NbMoW2 in Imm2 by BLYP (remark: doubtful: it includes the strain energy of another functional's geometry) -> NbMo3–NbW3 mixing energy (Immm endmembers as reference) 10.09 meV atom⁻¹